Task: estimate the DFT-PBEsol result for interstitial B at the coincidence interface of tetragonal MoSi2(110) with Ta-terminated WC-type TaN(0001) (one solute atom per 0.71 nm², matched at 4:9 surface cells, rotated by 0.1°, TaN strained by 2.8% and 2.5%) (remark: the same calculation in r2SCAN missed its lab check; an idealized interface, with no sites tried inside the TaN; the conductor would break within itself first).
Answer: ΔW_sep per solute atom (Rice-Wang), solute on the TaN fracture surface, negative for embrittlement -0.27 eV

Q: What does RPBE give for Cu substituting for Al at the Σ3 (111)[1-10] symmetric tilt grain boundary in IrAl with the CsCl structure (one impurity atom per 0.62 nm²) (remark: not checked against measurements; the fracture surfaces are metastable)?
A: The effect of solute on work of separation, per solute atom, Rice-Wang (positive = cohesion-enhancing, negative = embrittling), ground-state solute site on either fracture surface is 0.15 eV.

Task: estimate the DFT-r2SCAN result for substitutional Ti on the Sc sublattice at the L12 Al₃Sc Σ11[1-10](113) STGB (one impurity atom per 1.11 nm²) (remark: not checked against measurements).
Answer: effect of solute on work of separation, per solute atom, Rice-Wang (positive = cohesion-enhancing, negative = embrittling), ground-state solute site on either fracture surface 0.03 eV, solute-induced change in work of separation, with the solute at its most stable site on either fracture surface 0.00 J/m2 and solute segregation energy to the free surface of Al₃Sc, substitutional bulk reference, most favourable site on either fracture surface (negative favours segregation) -0.15 eV

Task: estimate the RPBE result for tin segregated at the Cu(111)∥Ru(0001) coincidence interface (interfacial solute density of one atom per 0.72 nm², 13:12 surface cells in coincidence at 16.1°, ruthenium layer strained by -2.7% and -2.7%) (remark: the same calculation in r2SCAN missed its lab check; an idealized interface, with no sites tried inside the Ru; the conductor would break within itself first).
Answer: Rice-Wang change in work of separation per solute atom, solute on the Cu fracture surface (negative if embrittling) -0.71 eV

Q: What does DFT-r2SCAN give for Si at the Ru(0001)/TiN(111) coincidence interface with N-terminated TiN (1.01 nm² of interface per solute atom, surface cell ratio 16:13, relative rotation 13.9°, residual TiN strain 0.3% / 0.3%) (remark: this method missed its lab check; an idealized interface, with no sites tried inside the TiN)?
A: The Rice-Wang change in work of separation per solute atom, solute on the Ru fracture surface (negative if embrittling) is -0.59 eV and the ΔW_sep per unit area, solute staying with the Ru slab on separation is -0.09 J/m2.

Task: estimate the DFT-PBEsol result for the As_Si substitutional defect at the (114) symmetric [1-10]-tilt grain boundary in C11b MoSi₂ (one impurity atom per 0.81 nm²) (remark: not checked against measurements; the fracture surfaces are metastable).
Answer: change in Griffith work of interfacial separation per solute atom (Rice-Wang, negative if embrittling), solute kept at the site where cleavage finds it -0.40 eV

Task: estimate the DFT-PBEsol result for Si in place of Al at the NiAl(110) / TaN(0001) (WC-type, Ta-terminated) coincidence interface (1.51 nm² of interface per solute atom, surface cell ratio 13:20, relative rotation 16.1°, residual TaN strain 1.5% / -0.6%) (remark: the same calculation in r2SCAN missed its lab check; an idealized interface, with no sites tried inside the TaN; the conductor would break within itself first).
Answer: ΔW_sep per solute atom (Rice-Wang), solute on the TaN fracture surface, negative for embrittlement 2.65 eV

Task: estimate the DFT-r2SCAN result for Al on the Ti site at the (113) twin boundary in C54 TiSi₂ (one solute per 0.72 nm² of boundary, lattice parameters ordered a < b < c) (remark: not checked against measurements; the fracture surfaces are metastable).
Answer: change in Griffith work of interfacial separation per solute atom (Rice-Wang, negative if embrittling), solute kept at the site where cleavage finds it -0.63 eV, change in work of separation per area, solute retained at the site exposed by cleavage -0.14 J/m2 and as-cleaved fracture-surface segregation energy relative to substitutional solute in bulk TiSi₂ (negative = attractive) -2.02 eV

Q: What does DFT-r2SCAN give for Zr at the Σ7 (321)/[-111] symmetric tilt GB in bcc Mo (one impurity atom per 0.93 nm²) (remark: only its sign was checked against measurements)?
A: The effect of solute on work of separation, per solute atom, Rice-Wang (positive = cohesion-enhancing, negative = embrittling), ground-state solute site on either fracture surface is -0.09 eV and the solute-induced change in work of separation, with the solute at its most stable site on either fracture surface is -0.02 J/m2.

Q: What does DFT-r2SCAN give for (21-31) twin in hcp Ru doped with O at the boundary (one impurity atom per 0.93 nm²) (remark: only its sign was checked against measurements; the host has moments that may be an artifact)?
A: The change in Griffith work of interfacial separation per solute atom (Rice-Wang, negative if embrittling), solute kept at the site where cleavage finds it is -2.27 eV and the change in work of separation per area, solute retained at the site exposed by cleavage is -0.39 J/m2.

Q: What does DFT-r2SCAN give for S substituting for Ti at the metastable form of the coincidence interface of C54 TiSi2(001) with N-terminated wurtzite AlN(000-1) (0.79 nm² per solute atom, 4:9 coincidence of surface unit cells, 0.1° in-plane rotation, strain in AlN of 2.5% and 1.9%, a-axis shortest and c-axis longest) (remark: this method missed its lab check; an idealized interface, with no sites tried inside the AlN; the clean interface may be only metastable; the fracture surfaces are metastable; the conductor would break within itself first)?
A: The ΔW_sep per solute atom (Rice-Wang), solute on the TiSi₂ fracture surface, negative for embrittlement is -1.41 eV and the areal change in work of separation caused by the solute (negative if embrittling), solute on the TiSi₂ fracture surface is -0.29 J/m2.

Task: estimate the DFT-r2SCAN result for the B impurity at a coherent Rh(111)–Ru(0001) interface (interfacial solute density of one atom per 0.75 nm², 1:1 surface cells in coincidence at 0°, ruthenium layer strained by -0.6% and -0.6%) (remark: this method missed its lab check; an idealized interface, with no sites tried inside the Ru; the host has moments that may be an artifact; the conductor would break within itself first).
Answer: Rice-Wang change in work of separation per solute atom, solute on the Ru fracture surface (negative if embrittling) 0.16 eV and ΔW_sep per unit area, solute staying with the Ru slab on separation 0.03 J/m2

Task: estimate the DFT-r2SCAN result for the Cu_W substitutional defect at the (103) symmetric [010]-tilt grain boundary in C11b WSi₂ (one impurity atom per 1.00 nm²) (remark: not checked against measurements).
Answer: effect of solute on work of separation, per solute atom, Rice-Wang (positive = cohesion-enhancing, negative = embrittling), ground-state solute site on either fracture surface -2.38 eV, solute-induced change in work of separation, with the solute at its most stable site on either fracture surface -0.38 J/m2 and solute segregation energy to the free surface of WSi₂, substitutional bulk reference, most favourable site on either fracture surface (negative favours segregation) -3.26 eV

Q: What does DFT-r2SCAN give for Ta at the Rh(111)/α-Al₂O₃(0001) coincidence interface with Al-terminated α-Al₂O₃ (0.75 nm² of interface per solute atom, surface cell ratio 3:1, relative rotation 30°, residual Al₂O₃ strain -2.2% / -2.2%) (remark: this method missed its lab check; an idealized interface, with no sites tried inside the Al2O3; the cell's two interfaces act on each other across the thin layer; the host has moments that may be an artifact)?
A: The Rice-Wang change in work of separation per solute atom, solute on the Rh fracture surface (negative if embrittling) is -0.07 eV and the ΔW_sep per unit area, solute staying with the Rh slab on separation is -0.01 J/m2.

Task: estimate the DFT-r2SCAN result for Mn on the Cu site at the (112)[1-10] symmetric tilt grain boundary in θ-CuAl₂ (one impurity atom per 0.83 nm²) (remark: not checked against measurements; the fracture surfaces are metastable).
Answer: effect of solute on work of separation, per solute atom, Rice-Wang (positive = cohesion-enhancing, negative = embrittling), ground-state solute site on either fracture surface 0.05 eV, solute-induced change in work of separation, with the solute at its most stable site on either fracture surface 0.01 J/m2 and solute segregation energy to the free surface of CuAl₂, substitutional bulk reference, most favourable site on either fracture surface (negative favours segregation) -0.30 eV

Task: estimate the DFT-r2SCAN result for P at the Rh(111)/TiN(111) coincidence interface with Ti-terminated TiN (1.00 nm² of interface per solute atom, surface cell ratio 16:13, relative rotation 13.9°, residual TiN strain -0.4% / -0.4%) (remark: this method missed its lab check; an idealized interface, with no sites tried inside the TiN; the conductor would break within itself first).
Answer: ΔW_sep per solute atom (Rice-Wang), solute on the TiN fracture surface, negative for embrittlement -1.19 eV and areal change in work of separation caused by the solute (negative if embrittling), solute on the TiN fracture surface -0.19 J/m2

Q: What does DFT-PBEsol give for Ag at the coincidence interface of Cu(111) with N-terminated wurtzite AlN(000-1) (one solute atom per 0.72 nm², matched at 13:9 surface cells, rotated by 13.9°, AlN strained by -2.2% and -2.2%) (remark: the same calculation in r2SCAN missed its lab check; an idealized interface, with no sites tried inside the AlN; the fracture surfaces are metastable; the conductor would break within itself first; includes a transfer of charge that parted faces wouldn't have)?
A: The ΔW_sep per solute atom (Rice-Wang), solute on the AlN fracture surface, negative for embrittlement is -0.36 eV.

Q: What does r2SCAN+rVV10 give for interstitial C at the coincidence interface of B20 CoSi(001) with two sheets of graphene (one solute atom per 0.77 nm², matched at 4:15 surface cells, rotated by 15°, graphene strained by 0.8% and -3%) (remark: the same calculation in r2SCAN missed its lab check; an idealized interface, with no sites tried inside the graphene; may not be fully relaxed; the host has moments that may be an artifact; the interface was relaxed in a higher electronic state)?
A: The ΔW_sep per solute atom (Rice-Wang), solute on the CoSi fracture surface, negative for embrittlement is -0.09 eV and the areal change in work of separation caused by the solute (negative if embrittling), solute on the CoSi fracture surface is -0.02 J/m2.

Q: What does DFT-PBEsol give for Al at the coincidence-lattice interface between Rh(111) and Si-terminated 3C-SiC(111) (0.75 nm² of interface per solute atom, surface cell ratio 4:3, relative rotation 30°, residual SiC strain 0.7% / 0.7%) (remark: the same calculation in r2SCAN missed its lab check; an idealized interface, with no sites tried inside the SiC; the conductor would break within itself first; includes a transfer of charge that parted faces wouldn't have)?
A: The ΔW_sep per solute atom (Rice-Wang), solute on the SiC fracture surface, negative for embrittlement is 0.43 eV.

Task: estimate the DFT-PBEsol result for O segregated at the Σ9 (221)[1-10] symmetric tilt grain boundary in fcc Cu (one impurity atom per 0.77 nm²) (remark: only its sign in r2SCAN was checked against measurements).
Answer: effect of solute on work of separation, per solute atom, Rice-Wang (positive = cohesion-enhancing, negative = embrittling), ground-state solute site on either fracture surface -1.30 eV

Q: What does DFT-PBEsol give for N at the coherent interface of Ir(111) with Ru(0001) (one solute atom per 0.77 nm², matched at 1:1 surface cells, rotated by 0°, Ru strained by 0.5% and 0.5%) (remark: the same calculation in r2SCAN missed its lab check; an idealized interface, with no sites tried inside the Ru; the conductor would break within itself first)?
A: The Rice-Wang change in work of separation per solute atom, solute on the Ir fracture surface (negative if embrittling) is -2.44 eV.

Task: estimate the RPBE result for interstitial N at the metastable form of the coincidence interface of Si-terminated NiSi2(111) with N-terminated TiN(111) (0.88 nm² of interface per solute atom, surface cell ratio 7:12, relative rotation 10.9°, residual TiN strain -2.8% / -2.8%) (remark: the same calculation in r2SCAN missed its lab check; an idealized interface, with no sites tried inside the TiN; the clean interface may be only metastable; the conductor would break within itself first; the fracture surfaces are metastable).
Answer: ΔW_sep per solute atom (Rice-Wang), solute on the NiSi₂ fracture surface, negative for embrittlement -0.37 eV

Task: estimate the DFT-r2SCAN result for B segregated at the Σ9 (221)[1-10] symmetric tilt grain boundary in fcc Rh (one impurity atom per 0.87 nm²) (remark: only its sign was checked against measurements; the host has moments that may be an artifact).
Answer: effect of solute on work of separation, per solute atom, Rice-Wang (positive = cohesion-enhancing, negative = embrittling), ground-state solute site on either fracture surface 0.46 eV and solute-induced change in work of separation, with the solute at its most stable site on either fracture surface 0.09 J/m2

Task: estimate the RPBE result for Mo at the Ru(0001)/Ta-terminated WC-type TaN(0001) coincidence interface (1.01 nm² of interface per solute atom, surface cell ratio 16:13, relative rotation 13.9°, residual TaN strain 2.2% / 2.2%) (remark: the same calculation in r2SCAN missed its lab check; an idealized interface, with no sites tried inside the TaN; the conductor would break within itself first).
Answer: Rice-Wang change in work of separation per solute atom, solute on the Ru fracture surface (negative if embrittling) -0.28 eV

Q: What does DFT-r2SCAN give for Ta substituting for Ru at the Σ3 (112)[1-10] symmetric tilt grain boundary in RuAl with the CsCl structure (one impurity atom per 0.87 nm²) (remark: not checked against measurements; the host has moments that may be an artifact)?
A: The effect of solute on work of separation, per solute atom, Rice-Wang (positive = cohesion-enhancing, negative = embrittling), ground-state solute site on either fracture surface is -0.99 eV, the solute-induced change in work of separation, with the solute at its most stable site on either fracture surface is -0.18 J/m2 and the solute segregation energy to the free surface of RuAl, substitutional bulk reference, most favourable site on either fracture surface (negative favours segregation) is -1.70 eV.

Q: What does RPBE give for interstitial O at the coincidence interface of tetragonal MoSi2(110) with TiN(001) (one solute atom per 1.06 nm², matched at 6:12 surface cells, rotated by 1.7°, TiN strained by 2.7% and -3.8%) (remark: the same calculation in r2SCAN missed its lab check; an idealized interface, with no sites tried inside the TiN)?
A: The ΔW_sep per solute atom (Rice-Wang), solute on the TiN fracture surface, negative for embrittlement is -1.15 eV.

Task: estimate the DFT-PBEsol result for S substituting for Si at the coincidence interface of tetragonal WSi2(110) with Si-terminated 3C-SiC(111) (0.71 nm² of interface per solute atom, surface cell ratio 4:9, relative rotation 0.2°, residual SiC strain -1.7% / -2.5%) (remark: the same calculation in r2SCAN missed its lab check; an idealized interface, with no sites tried inside the SiC).
Answer: ΔW_sep per solute atom (Rice-Wang), solute on the WSi₂ fracture surface, negative for embrittlement -0.04 eV

Q: What does DFT-PBEsol give for C1 (CaF2-type) CoSi₂ with Cl substituted on Si sites at the Σ11 (113)[1-10] symmetric tilt grain boundary (one impurity atom per 0.94 nm²) (remark: not checked against measurements; the fracture surfaces are metastable)?
A: The change in Griffith work of interfacial separation per solute atom (Rice-Wang, negative if embrittling), solute kept at the site where cleavage finds it is -3.15 eV.

Task: estimate the DFT-PBEsol result for interstitial H at the coincidence interface of C54 TiSi2(001) with Si-terminated 3C-SiC(111) (0.59 nm² per solute atom, 3:7 coincidence of surface unit cells, 10.7° in-plane rotation, strain in SiC of 1.6% and 1%, a-axis shortest and c-axis longest) (remark: the same calculation in r2SCAN missed its lab check; an idealized interface, with no sites tried inside the SiC).
Answer: ΔW_sep per solute atom (Rice-Wang), solute on the TiSi₂ fracture surface, negative for embrittlement -0.36 eV

Task: estimate the DFT-r2SCAN result for hydrogen at the coincidence-lattice interface between Ru(0001) and the N-terminated (000-1) face of wurtzite-structure AlN (0.76 nm² of interface per solute atom, surface cell ratio 4:3, relative rotation 30°, residual AlN strain 0.5% / 0.5%) (remark: this method missed its lab check; an idealized interface, with no sites tried inside the AlN; includes a transfer of charge that parted faces wouldn't have).
Answer: ΔW_sep per solute atom (Rice-Wang), solute on the AlN fracture surface, negative for embrittlement -2.69 eV and areal change in work of separation caused by the solute (negative if embrittling), solute on the AlN fracture surface -0.57 J/m2

Task: estimate the RPBE result for Ti segregant at the O-terminated Ir(111)/SiO₂(0001) coincidence interface (SiO₂ as α-quartz) (0.83 nm² of interface per solute atom, surface cell ratio 13:4, relative rotation 13.9°, residual SiO₂ strain -0.4% / -0.4%) (remark: the same calculation in r2SCAN missed its lab check; an idealized interface, with no sites tried inside the SiO2; the partner has distorted; the fracture surfaces are metastable; the bare oxygen-rich face may have a lower form).
Answer: Rice-Wang change in work of separation per solute atom, solute on the Ir fracture surface (negative if embrittling) 1.83 eV

Q: What does RPBE give for oxygen at the coincidence-lattice interface between the (110) face of Mo and the (001) face of TiN (0.84 nm² of interface per solute atom, surface cell ratio 12:10, relative rotation 26.2°, residual TiN strain -1.9% / -4.1%) (remark: the same calculation in r2SCAN missed its lab check; an idealized interface, with no sites tried inside the TiN; the fracture surfaces are metastable)?
A: The Rice-Wang change in work of separation per solute atom, solute on the Mo fracture surface (negative if embrittling) is -1.89 eV.